Simulation summary

We ran hybrid DFT (HSE06) on Sn3Se2Te [P-3m1] (on the lattice of Ge3Se2Te) and found that its calculated E<sub>g</sub> is 0.0 eV. We ran hybrid DFT (HSE06) on Ga<sub>5</sub>AsSb<sub>4</sub> [I-4] (biaxial ε<sub>∥</sub> = +0.75%, (110) plane) and found that its calculated E<sub>g</sub> is 0.7 eV. Experiment gives unstrained GaAs0.2Sb0.8 (alloy, F-43m) a band gap of 0.68 eV (polycrystal, 300 K, optical). When Hf<sub>3</sub>Si [Cmcm] is calculated with BEEF-vdW, the calculated E<sub>g</sub> is 0.0 eV. When MgNi2Ga [Pm-3m] is calculated with hybrid DFT (HSE06), the calculated E<sub>g</sub> is 0.0 eV.